Computed values

* Au2Ge3Si2 [Pmma]: DFT-r2SCAN net moment 0.00 μB per atom
* MgNi2O3 [Immm], (010) surface: r2SCAN+U surface energy 1.13 J/m²